r²SCAN predicts that monoclinic Rb5FrF6 (space group C2/m) has an energy above the hull (EAH) of 9 meV per atom, a calculated density of 4.50 g/cc and a formation energy per atom including spin-orbit coupling of -2.844 eV atom⁻¹. r²SCAN+U+rVV10 gives Ni3Ge2O5(OH)4 (space group P31m) a hole effective mass in the ab plane of 1.9 m_e. r²SCAN predicts that orthorhombic AgCu4Sr (space group Cmmm) has a shear modulus G of 33.1 GPa, a Young's modulus (Y) of 88.1 GPa, a Poisson's ratio σ of 0.33, a calculated density of 7.41 g/cc, a bulk modulus under hydrostatic loading of 86.4 GPa and a universal anisotropy factor A_U of 0.49. r²SCAN predicts that rhombohedral MnY3Ca3S8 (space group R-3m) has a principal component of the electric field gradient at the manganese site of 0.20 ×10²¹ V/m², a η_Q(Mn) of 0.00, an unsigned quadrupole coupling constant (QCC) of Mn of 1.58 MHz and a highest-frequency Mn NQR line of 0.475 MHz.